the aqueous cleavage of the Si-H bond of Si(SiH3)3-H (a cluster model of silicon) by HF, 6 further explicit waters, etchant at 1 mol/L, associative path | LC-ωPBE-D3(BJ)/SMD//B3LYP-D4 (remark: this method missed its lab check) | Gibbs free energy of the reactant complex relative to the separated reactants at 25 °C: 25.0 kJ mol⁻¹ | relative Gibbs energy of the intermediate adduct (25 °C, separated reactants taken as zero): 93.2 kJ mol⁻¹ | free energy of the second transition state (Si–H bond breaking and hydrogen transfer) with respect to the isolated reactants at 25 °C: 100.2 kJ mol⁻¹ | Gibbs free energy of the product complex relative to the separated reactants at 25 °C: -11.9 kJ mol⁻¹
splitting of surface-bound SiF into adsorbed fluorine and silicon atoms on Rh(100) | harmonic transition-state theory on r²SCAN+rVV10//rev-vdW-DF2 (remark: the same calculation in rev-vdW-DF2 missed its lab check on barriers) | lg(k_fwd/s⁻¹) at 200 °C: -10.7 | lg(k_fwd/s⁻¹) at 300 °C: -6.5 | lg(k_fwd/s⁻¹) at 400 °C: -3.6 | log₁₀(k_−1/s⁻¹), reverse step, per site with θ = 1 for each reacting adsorbate, T = 300 °C: 5.6
alpha-quartz O2Si, magnesium–potassium complex (Mg_Si–K_i), ground-state configuration in each charge state | DD-r²SCAN (remark: depends on the cell's size; not checked against measurements) | Ω_rel at q = 0: 51.0 Å^3
hexagonal La2O3 (P-3m1), Cr on La's site, charge +1, spin 1, about C3v symmetry, nucleus: Cr with 4 O at 1.77 to 1.82 Å, part of the defect and with the most spin | HSE06 (remark: transition-metal guests' couplings missed their lab check; the orbital term is left out, and may be large) | smallest-magnitude principal value of the ⁵³Cr hyperfine tensor: 1.73 MHz | second-strongest principal component of the chromium-53 hyperfine interaction: 36.2 MHz | ⁵³Cr hyperfine tensor eigenvalue with the largest absolute value: 36.2 MHz | core-polarization correction to the Fermi-contact hyperfine coupling of chromium-53: 52.1 MHz
Hf in place of one Si atom 2.8 Å below the Si/Ti-terminated C54-TiSi2(131) surface, axes a < b < c | r²SCAN+rVV10 on rescaled rev-vdW-DF2 geometries (remark: the same calculation in rev-vdW-DF2 missed its lab check on pure metals) | Hf-for-Si substitution energy vs. solid hafnium and silicon: 1.05 eV | segregation energy ΔE_seg referenced to a like site 4.6 Å beneath the surface (negative values favour this site): -0.20 eV
α-GaN, oxygen–vacancy complex (O_N–V_Ga), total spin moment of 1 μB in the -1 charge state and 0 μB in the -2 charge state | r²SCAN (remark: other motions may carry the capture; the carrier moves to other atoms on the way, and a lower barrier may exist; such barriers missed their lab check, and real ones can be far lower) | Marcus-theory energy barrier to hole capture, initial charge -2: 0.53 eV
lanthanum-doped Hf0.5Zr0.5O2 in the polar Pca2_1 phase, La on 12.5% of cation sites with compensating V_O on 3.12% of O sites, ε = +2% (biaxial), (001) film, Hf14Zr14La4O62 SQS supercell, uniform P reversal, oxygen moving across the cation planes via a Pbcm structure | r²SCAN+rVV10 (remark: the polar phase is strongly distorted; includes an atom's hop to another site) | transition-state volume per cation: 35.16 Å^3 | calculated band gap Eg (at the transition state): 3.6 eV
boundary diffusion of Cl along the commensurate (coincidence) Cu(111)/3C-SiC(111) interface, Si termination, lattices matched 13:9 by surface cells, in-plane rotation 13.9°, SiC lattice strained to fit by -1.4% and -1.4% | RPBE (remark: the same calculation in r2SCAN missed its lab check; an idealized interface) | Q ∥ [-101] (incl. any defect formation): 2.36 eV | Q ∥ [1-21] (incl. any defect formation): 2.36 eV | activation energy difference relative to bulk diffusion, along the easiest direction: 1.12 eV | Ea,gb(min) − Ea,bulk + ΔE_seg: -0.35 eV